Computed values

crystal & symmetry & theory & result \\
\hline
CaMgSe2 & Cmcm, orthorhombic & r2SCAN with spin–orbit coupling & valence-band spin splitting Δv 0.00 meV; valence-band spin-splitting coefficient α 0.00 eV Å; SOC-induced conduction-band spin splitting 0.00 meV; spin-splitting parameter α of the conduction band 0.00 eV Å \\
I2O5 & P2_1/c, monoclinic & r2SCAN with spin–orbit coupling & valence-band spin splitting Δv 0.00 meV; valence-band spin-splitting coefficient α 0.00 eV Å; SOC-induced conduction-band spin splitting 0.00 meV; spin-splitting parameter α of the conduction band 0.00 eV Å \\
KCa2(HPO4)(H2PO4)3·2H2O & P1, triclinic & r2SCAN with spin–orbit coupling & valence-band spin splitting Δv 3 meV; SOC-induced conduction-band spin splitting 0.00 meV \\
Li6USe6 & R-3m, rhombohedral & r2SCAN with spin–orbit coupling & valence-band spin splitting Δv 0.00 meV; valence-band spin-splitting coefficient α 0.00 eV Å; SOC-induced conduction-band spin splitting 0.00 meV; spin-splitting parameter α of the conduction band 0.00 eV Å \\
NaTl2InCl6 & I4/m, tetragonal & r2SCAN with spin–orbit coupling & valence-band spin splitting Δv 0.00 meV; valence-band spin-splitting coefficient α 0.00 eV Å; SOC-induced conduction-band spin splitting 0.00 meV; spin-splitting parameter α of the conduction band 0.00 eV Å \\
LuTa7O19 & P-6c2 & r2SCAN with spin–orbit coupling & valence-band spin splitting Δv 0.00 meV; SOC-induced conduction-band spin splitting 91 meV \\
metavariscite-type InPO4·2H2O & - & r2SCAN with spin–orbit coupling & valence-band spin splitting Δv 0.00 meV; valence-band spin-splitting coefficient α 0.00 eV Å; SOC-induced conduction-band spin splitting 0.00 meV; spin-splitting parameter α of the conduction band 0.00 eV Å \\
Na5YW4O16 & I41/a & r2SCAN with spin–orbit coupling & valence-band spin splitting Δv 0.00 meV; valence-band spin-splitting coefficient α 0.00 eV Å; SOC-induced conduction-band spin splitting 0.00 meV; spin-splitting parameter α of the conduction band 0.00 eV Å \\
HfSnF6 & P2/c, monoclinic & r2SCAN with spin–orbit coupling & valence-band spin splitting Δv 0.00 meV; valence-band spin-splitting coefficient α 0.00 eV Å; SOC-induced conduction-band spin splitting 0.00 meV; spin-splitting parameter α of the conduction band 0.00 eV Å \\
BaTcO4Cl & C2/m & r2SCAN with spin–orbit coupling & valence-band spin splitting Δv 0.00 meV; valence-band spin-splitting coefficient α 0.00 eV Å; SOC-induced conduction-band spin splitting 0.00 meV; spin-splitting parameter α of the conduction band 0.00 eV Å \\
Sc3GaO6 & Cmc2_1, orthorhombic & r2SCAN with spin–orbit coupling & valence-band spin splitting Δv 0.00 meV; SOC-induced conduction-band spin splitting 2 meV \\
BaYBSe4 & P2_1/m, monoclinic & r2SCAN with spin–orbit coupling & valence-band spin splitting Δv 0.00 meV; valence-band spin-splitting coefficient α 0.00 eV Å; SOC-induced conduction-band spin splitting 0.00 meV; spin-splitting parameter α of the conduction band 0.00 eV Å \\
NaCaBiO3 & C2/c & r2SCAN with spin–orbit coupling & valence-band spin splitting Δv 0.00 meV; valence-band spin-splitting coefficient α 0.00 eV Å; SOC-induced conduction-band spin splitting 0.00 meV; spin-splitting parameter α of the conduction band 0.00 eV Å \\
RbAuTe & Pmma, orthorhombic & r2SCAN with spin–orbit coupling & valence-band spin splitting Δv 0.00 meV; valence-band spin-splitting coefficient α 0.00 eV Å; SOC-induced conduction-band spin splitting 0.00 meV; spin-splitting parameter α of the conduction band 0.00 eV Å \\
SrH2Cl2 & C2/m, monoclinic & r2SCAN with spin–orbit coupling & valence-band spin splitting Δv 0.00 meV; valence-band spin-splitting coefficient α 0.00 eV Å; SOC-induced conduction-band spin splitting 0.00 meV; spin-splitting parameter α of the conduction band 0.00 eV Å \\
ThTi2O6 & C2/m, monoclinic & r2SCAN with spin–orbit coupling & valence-band spin splitting Δv 0.00 meV; valence-band spin-splitting coefficient α 0.00 eV Å; SOC-induced conduction-band spin splitting 0.00 meV; spin-splitting parameter α of the conduction band 0.00 eV Å \\
Y7Cu3Te12 & P1, triclinic & r2SCAN with spin–orbit coupling & valence-band spin splitting Δv 0.00 meV; valence-band spin-splitting coefficient α 0.14 eV Å; SOC-induced conduction-band spin splitting 0.00 meV \\
C6H4BF3O2 & P-1 & r2SCAN with spin–orbit coupling & valence-band spin splitting Δv 0.00 meV; valence-band spin-splitting coefficient α 0.00 eV Å; SOC-induced conduction-band spin splitting 0.00 meV; spin-splitting parameter α of the conduction band 0.00 eV Å \\
MgTi2O5 & P2_1, monoclinic & r2SCAN with spin–orbit coupling & valence-band spin splitting Δv 0.00 meV; SOC-induced conduction-band spin splitting 0.00 meV \\
Y2Si4CN6 & P2_1/c, monoclinic & r2SCAN with spin–orbit coupling & valence-band spin splitting Δv 0.00 meV; valence-band spin-splitting coefficient α 0.00 eV Å; SOC-induced conduction-band spin splitting 0.00 meV; spin-splitting parameter α of the conduction band 0.00 eV Å \\
C14H12BrNO2 & Pc, monoclinic & r2SCAN with spin–orbit coupling & valence-band spin splitting Δv 0.00 meV; SOC-induced conduction-band spin splitting 0.00 meV \\
Ag2Al2SeS3 & C2 & r2SCAN with spin–orbit coupling & valence-band spin splitting Δv 34 meV; SOC-induced conduction-band spin splitting 0.00 meV \\
C14H36Cd2Cl8N6 & P-1 & r2SCAN with spin–orbit coupling & valence-band spin splitting Δv 0.00 meV; valence-band spin-splitting coefficient α 0.00 eV Å; SOC-induced conduction-band spin splitting 0.00 meV; spin-splitting parameter α of the conduction band 0.00 eV Å \\
BrF & P2_12_12_1, orthorhombic & r2SCAN with spin–orbit coupling & valence-band spin splitting Δv 29 meV; valence-band spin-splitting coefficient α 0.24 eV Å; SOC-induced conduction-band spin splitting 30 meV \\